{"compound": "Cd3UO6", "space_group": "P21/c", "method": "HSE06 hybrid DFT", "calculated energy band gap [eV]": 3.58}